DFT results

Formula, Symmetry, Case, Functional, Result
Y2Sb, "P4/nmm, no. 129", -, rMS-RPBEl, density of states within about 0.2 eV of the Fermi level 0.771 states/eV per atom
CaSiSe3, "Pm-3m, no. 221", -, HISS, density of states within about 0.2 eV of the Fermi level 0.343 states/eV per atom
TiWAlC, P-3m1, -, optB88-vdW, density of states within about 0.2 eV of the Fermi level 0.349 states/eV per atom
Pt3TeS3Se2, "P3m1, no. 156", -3% biaxial (0001) strain at constant perpendicular cell length, r²SCAN+D3(BJ), "density of states within about 0.2 eV of the Fermi level 0.156 states/eV per atom; energy relative to the unstrained cell 30.13 meV/atom; mean in-plane stress, positive in tension -8.447 GPa"
MnFeCo3PtNi2, "P2/m, no. 10", +3.6% biaxial (001) strain at constant perpendicular cell length, HSE12, density of states within about 0.2 eV of the Fermi level 0.209 states/eV per atom; spin polarisation near the Fermi level -26.87 %; largest spin moment on one atom 4.089 μB
AgCu, "P4/mmm, no. 123", uniaxial [100] strain of -1%, BEEF-vdW, "density of states within about 0.2 eV of the Fermi level 0.296 states/eV per atom; energy relative to the unstrained cell 0.304 meV/atom; uniaxial stress, positive in tension -0.624 GPa"
Ge3Si4C3, "R3m, no. 160", -, MS2, density of states within about 0.2 eV of the Fermi level 0.185 states/eV per atom
Ti2CoNiSi2, R3m, -, HSE, density of states within about 0.2 eV of the Fermi level 0.518 states/eV per atom
Au4Ga3Bi3, "P3m1, no. 156", -, AM05, density of states within about 0.2 eV of the Fermi level 0.386 states/eV per atom
Cu3AsTe4, "I-42m, no. 121", -, r²SCAN, density of states within about 0.2 eV of the Fermi level 0.322 states/eV per atom
HfZrAg, P4/nmm, -, DFT-LDA, density of states within about 0.2 eV of the Fermi level 0.615 states/eV per atom
ZrTe2, "P63mc, no. 186", -, rev-vdW-DF2, density of states within about 0.2 eV of the Fermi level 0.351 states/eV per atom; shear modulus (Hill average) 16.17 GPa; Young's modulus (Hill average) 40.40 GPa; elastic constant C11 66.02 GPa; elastic constant C12 14.91 GPa; elastic constant C13 11.98 GPa
AgCu2GaTe4, "I-42m, no. 121", +2% isotropic strain within the (001) plane, DFT-LDA, density of states within about 0.2 eV of the Fermi level 0.596 states/eV per atom
GeSi4C, "Imm2, no. 44", uniaxial [010] strain of +2.4%, r²SCAN+rVV10, density of states within about 0.2 eV of the Fermi level 0.017 states/eV per atom
ScPt5Sb, "P4/mmm, no. 123", -, HISS, density of states within about 0.2 eV of the Fermi level 0.088 states/eV per atom
IrIn4, "Im-3m, no. 229", at the lattice parameters of FeIn4, GGA-PBEsol, density of states within about 0.2 eV of the Fermi level 0.740 states/eV per atom
VPtS2Te2, "P2/m, no. 10", -, vdW-DF-cx, density of states within about 0.2 eV of the Fermi level 0.476 states/eV per atom; spin polarisation near the Fermi level 41.86 %; largest spin moment on one atom 1.433 μB
TbPtC2, "Amm2, no. 38", uniaxial [100] strain of -2%, mBEEF, density of states within about 0.2 eV of the Fermi level 0.774 states/eV per atom; mean Fermi velocity 1.356 10⁵ m/s; spin polarisation near the Fermi level -77.93 %; largest spin moment on one atom 5.617 μB
MgLaNi2Bi2, "P-3m1, no. 164", -, r²SCAN, density of states within about 0.2 eV of the Fermi level 0.579 states/eV per atom
SnSiC2, "R3m, no. 160", -, SCAN, density of states within about 0.2 eV of the Fermi level 0.063 states/eV per atom
Pd2Ge, P4/nmm, -1.2% biaxial strain in the (001) plane, r²SCAN, "density of states within about 0.2 eV of the Fermi level 0.164 states/eV per atom; energy relative to the unstrained cell 3.550 meV/atom; mean in-plane stress, positive in tension -3.064 GPa"
WGe, "P4/nmm, no. 129", -, rVV10, density of states within about 0.2 eV of the Fermi level 0.196 states/eV per atom; mean Fermi velocity 4.371 10⁵ m/s
Co2Ni2Cu3, Imm2, "-1.5% uniaxial strain along [001], other dimensions held", r²SCAN, "density of states within about 0.2 eV of the Fermi level 0.728 states/eV per atom; spin polarisation near the Fermi level -60.35 %; largest spin moment on one atom 1.991 μB; energy relative to the unstrained cell 2.810 meV/atom; uniaxial stress, positive in tension -5.662 GPa"
Fe2Pd3Pt2Ni, "Amm2, no. 38", -, DFT-LDA, density of states within about 0.2 eV of the Fermi level 1.127 states/eV per atom; spin polarisation near the Fermi level -28.33 %; largest spin moment on one atom 2.806 μB